1. Ti4CuSnC2 in P-6m2: r2SCAN meta-GGA lightness (L*) 74, a* coordinate in CIELAB color space 3, CIELAB b* 0.00, C* (CIELAB color) 4
2. Sc3Cu4Si4 in Immm: r2SCAN meta-GGA lightness (L*) 76, a* coordinate in CIELAB color space -1, CIELAB b* 2, C* (CIELAB color) 2